Calculated properties

Within DFT (PBEsol), In5GaP5Sb (space group Pmm2) is found to have a ΔE_f of -0.18 eV atom⁻¹. trigonal AlSc2N3 (space group P-3m1) ((0001) plane strained biaxially by +1.6%) was studied in r2SCAN meta-GGA, where its V/N equals 10.7 A^3/atom. Pt5Pd (space group Cmmm) (+3% shear strain between [001] and [100]) was studied in r2SCAN meta-GGA, where its density of electronic states g(E) within roughly 0.2 eV on either side of the Fermi level equals 1.684 states/eV per atom, its strain-induced change in total energy equals 2.886 meV per atom and its shearing stress equals 2.104 GPa. orthorhombic AlGaO3 (space group Pmn21) was studied in HSE06 hybrid DFT, where its lattice constant a equals 3.058 Å, its cell parameter along the b axis equals 4.742 Å, its length of lattice vector c equals 9.844 Å, its density equals 3.367 g/cm³ and its mean nearest-neighbour distance equals 1.736 Å. Within r2SCAN meta-GGA, tetragonal ordered Ba0.5Sr0.5TaO3 (space group P4/mmm) is found to have a V/N of 13.4 A^3/atom. Within HSE06 hybrid DFT, orthorhombic CoNb4 (space group Fmmm) is found to have a V/N of 16.2 A^3/atom. cubic Al4NbSc (space group F-43m) was studied in PET-OMat-S (machine-learned potential), where its bulk modulus equals 110 GPa. Within MGGAC, orthorhombic WSi5C6 (space group C222) is found to have a density of electronic states g(E) within roughly 0.4 eV on either side of the Fermi level of 0.393 states/eV per atom. TaInS2 (space group P-6m2) (+1.2% uniaxial strain along [0001]) was studied in TM, where its theoretical band gap equals 0.00 eV. Within PET-MAD-S 1.6 (machine-learned potential), monoclinic SnGe2Pb2 (space group Cm) is found to have a V/N of 32.3 A^3/atom. Within r2SCAN meta-GGA, monoclinic Sn2BaO3 (space group C2/c) is found to have a wavenumber of the lowest-lying optical phonon at the Brillouin zone centre (negative if imaginary) of 33.39 cm⁻¹, an ε_∞ (isotropic average) of 5.399 and a n_avg (long-wavelength limit, mean over directions) of 2.324. Pb2HfNbO6 (space group R3m) was studied in SOGGA, where its theoretical band gap equals 0.00 eV. trigonal CuAg2Pt3 (space group P-3m1) (under uniaxial strain of +2% in the [11-20] direction) was studied in HSE12s, where its density of electronic states g(E) within roughly 0.2 eV on either side of the Fermi level equals 0.310 states/eV per atom, its strain-induced change in total energy equals 3.881 meV per atom and its uniaxial normal stress (compression negative) equals 4.155 GPa. Within r2SCANh, orthorhombic PtCsFrH2 (space group Cmcm) is found to have a theoretical band gap of 2.22 eV. Within r2SCAN meta-GGA, rhombohedral ordered In0.75Al0.25P0.75Sb0.25 (space group R3m) is found to have a wavenumber of the lowest-lying optical phonon at the Brillouin zone centre (negative if imaginary) of 35.17 cm⁻¹. Within PET-OMat-S (machine-learned potential), monoclinic RhMo (space group P2/m) (remark: without LO-TO splitting) is found to have a top zone-centre optical mode of 231 cm⁻¹.